Simulation summary

When Y$_{7}$Ni$_{2}$TeSe (space group Imm2, orthorhombic) is calculated with SOGGA (remark: doubtful: it includes the strain energy of another functional's geometry), the alloy formation enthalpy from the Imm2 parent compounds Y$_{7}$Ni$_{2}$Te$_{2}$ and Y$_{7}$Ni$_{2}$Se$_{2}$ is 0.684 meV per atom.